* reaction MoH2(EtCp)2* → MoH(EtCp)2* + H* on Mo(110) precovered with 9.1 NH per nm², cell cross-section 1.75 nm^2: optB88-vdW//rev-vdW-DF2 (remark: the same calculation in rev-vdW-DF2 missed its lab check on clean surfaces' barriers; the layer rearranges into a higher form than its reference, and a lower one may exist; an adsorbate's ring lies on the surface, and has nearly left its metal; the layer has a lower arrangement that the search missed; the barrier may be far too high, as the path may not begin at the reactant's lowest pose) activation barrier from the adsorbed reactant 0.42 eV
* Ir(acac)3* ⟶ Ir(acac)2* + acac* over Ir(211) at an acac precoverage of 1.1 nm⁻², 1.82 nm² cell, acac: acetylacetonate: r²SCAN+rVV10//rev-vdW-DF2 (remark: the same calculation in rev-vdW-DF2 missed its lab check on clean surfaces' barriers; DFT didn't follow the whole path) activation barrier from the adsorbed reactant 1.28 eV
* the reaction HCHO* → CH2* + O* on Ru(0001) precovered with 5.9 C2H5 per nm², 1.02 nm² cell: optB88-vdW//rev-vdW-DF2 (remark: the same calculation in rev-vdW-DF2 missed its lab check on clean surfaces' barriers) activation barrier from the adsorbed reactant 0.89 eV, energy of the transition state less that on the clean surface, both relative to the gas 0.58 eV
* decomposition step of surface-bound cyclic C(CH2)CHCHCHCH to cyclic C(CH)CHCHCHCH plus adsorbed H on Rh(100): RPBE//rev-vdW-DF2 activation barrier from the adsorbed reactant 1.00 eV, energy of the transition state relative to the gas-phase reactant -1.34 eV
* surface reaction SiCl3OCH(CH3)2_ads → CH3CH(CH3)O_ads + SiCl3_ads at the Si/Ti-terminated (0001) surface of Ti5Si3: rev-vdW-DF2 (remark: this method missed its lab check; the program warned about an electronic state; only an estimate, as no saddle converged) activation barrier from the adsorbed reactant 0.93 eV, energy of the transition state relative to the gas-phase reactant -1.64 eV